At the PBEsol level, L12 Fe$_3$Ge shows a lowest optical phonon at the zone centre (negative if imaginary) of 172.2 cm⁻¹.
At the PBEsol level, a 2D sheet of In$_2$TeSe shows a lowest optical phonon at the zone centre (negative if imaginary) of 33.52 cm⁻¹.
According to PBE, cubic BaZrO3 in Pm-3m (+1.6% biaxial strain in the (110) plane) has a lowest optical phonon at the zone centre (negative if imaginary) of 57.75 cm⁻¹, a mean electronic relative permittivity of 4.878 and a long-wavelength refractive index (mean over directions) of 2.208. When unstrained BaZrO3 (Pm-3m) is measured, the electronic permittivity is 4.
At the rigid-ion Morse (force field) level, B4 MgO shows a lowest optical phonon at the zone centre (negative if imaginary) of 160.1 cm⁻¹.
At the r2SCAN level, wurtzite ZnS in P63mc shows a lowest optical phonon at the zone centre (negative if imaginary) of 71.65 cm⁻¹.
At the r2SCAN level, SiGe in Pmm2, orthorhombic shows a lowest optical phonon at the zone centre (negative if imaginary) of 77.40 cm⁻¹.
At the MEAM (force field) level, wurtzite AlN in P6$_3$mc, hexagonal (uniaxially strained by +1.6% along [0001]) shows a lowest optical phonon at the zone centre (negative if imaginary) of 182.3 cm⁻¹.
At the PBE level, InAlAsSb in Pmm2 (-0.75% biaxial strain in the (100) plane) shows a lowest optical phonon at the zone centre (negative if imaginary) of 55.32 cm⁻¹.
According to PET-OMAD-S (machine-learned potential), AlGaSb$_2$ in P3m1, trigonal (-1.5% equibiaxial strain in (10$\bar{1}$0), other strain components zero) has a lowest optical phonon at the zone centre (negative if imaginary) of 28.85 cm⁻¹.
At the PET-OMat-S (machine-learned potential) level, Co$_2$Pt$_4$Ge$_3$ in Amm2, orthorhombic shows a lowest optical phonon at the zone centre (negative if imaginary) of 50.11 cm⁻¹.
According to PET-OMat-S (machine-learned potential), SnSiC$_2$ in P6$_3$mc, hexagonal has a lowest optical phonon at the zone centre (negative if imaginary) of 83.27 cm⁻¹.
At the optB88-vdW level, GeHfN2 in R-3m shows a lowest optical phonon at the zone centre (negative if imaginary) of -155.2 cm⁻¹.
According to r2SCAN, LiH2OCl in Cmcm (+0.75% biaxial strain in the (100) plane) has a lowest optical phonon at the zone centre (negative if imaginary) of 92.61 cm⁻¹.
According to revPBE+D3(BJ), CdZnSeTe in R3m (+1.6% biaxial strain in the (0001) plane) has a lowest optical phonon at the zone centre (negative if imaginary) of 34.42 cm⁻¹.
According to rigid-ion Morse (force field), SnZrSr$_2$O$_6$ in Amm2, orthorhombic (remark: doubtful) has a lowest optical phonon at the zone centre (negative if imaginary) of 81.05 cm⁻¹.
At the PET-OMat-S+D3(BJ) (machine-learned potential) level, Be$_2$AsI in P3m1, trigonal shows a lowest optical phonon at the zone centre (negative if imaginary) of 50.04 cm⁻¹.